First-principles data

formula; space group; system; functional; result; experimental value
GaIn3O6; R32; R32 ordered phase, 38% dissimilar pairs; PBE; energy relative to the R3 ordering 0.368 meV/atom; -
Na2O; Pnma; -; r2SCAN; ΔH_f -1.30 eV per atom; Na2O (Fm-3m): formation enthalpy -100 kcal/mol (298 K)
zinc-blende CdO; -; -; PBEsol; "cell length a 5.073 Å; mass density 6.532 g/cm3; mean NN distance 2.197 Å; min. O–1NN distance 2.197 Å; longest O–neighbour distance in the first coordination sphere 2.197 Å"; CdO (Fm-3m): density 8.15 g/cm³ (293 K, crystalline)
Co2Ta9S6; P-62m; (0001) plane strained biaxially by +1.5%; PBE; "mean density of states in a window of roughly ±0.4 eV centred on E_F 0.496 states/eV per atom; E_strain 4.526 meV/atom; half-trace of the in-plane stress tensor (compression negative) 2.802 GPa"; -
ZrHf2SiO8; I-4m2; (001) plane strained biaxially by -1.5%; PBEsol; volume 11.8 Å^3/atom; -
FeMgCaH6; F-43m; (110) plane strained biaxially by +0.75%; LDA; volume 8.0 Å^3/atom; -
Al6MoTi; P4/mmm; (001) plane strained biaxially by -3.6%; PBEsol; volume 14.3 Å^3/atom; -
Al8Te2Se3S3; Cm; -; PET-OMat-S+D3(BJ) (machine-learned potential); lowest q = 0 optical phonon frequency ν_opt (minus sign if imaginary) 22.55 cm⁻¹; -
SnO; Cmce; initial space group Cmc21; r2SCAN; computed lowest direct bandgap 2.081 eV; SnO (P4/nmm): smallest direct gap 2.27 eV
SrMgHfZrO6; Pmm2; at 4 GPa; HSE06@PBE; computed lowest direct bandgap 4.832 eV; -
Zn4CuRu; P6/mmm; -; PBE; volume 13.8 Å^3/atom; -
SnZnHgTe3; Imm2; -; PBEsol; "mass density 6.058 g/cm3; mean NN distance 2.776 Å; cell length a 4.488 Å; unit-cell parameter b 4.526 Å; c-axis length 20.71 Å; average of the 4 shortest interatomic distances from the Sn site 3.067 Å"; -